DFT results

We ran r²SCAN ΔSCF on r²SCAN+rVV10 geometries on an F atom (bonded to Mo; F-Mo 1.82 Å; one of 2 alike) of intact adsorbed MoF6 on clean (10-10) surface of GaN (coverage 1.01 per nm²) (remark: not checked against measurements) and found that its initial-state contribution to the F 1s core-level shift relative to F bonded to Mo in gas-phase MoF6 is -1.12 eV.
We ran r²SCAN ΔSCF on r²SCAN+rVV10 geometries on an F atom (bonded to Cl; accepting an H bond from O; one of 3 alike) of intact adsorbed ClF3 on Si0.5Ge0.5(100) passivated with OH on the Si end and H on the Ge end of every dimer, switching sides from one dimer to the next in the row (coverage 0.82 per nm²) (remark: not checked against measurements; one random arrangement of the alloy; at best metastable, as a reacted form is lower) and found that its initial-state contribution to the F 1s XPS shift relative to F bonded to Cl in the isolated ClF3 molecule, averaged over 3 such atoms is -2.16 eV.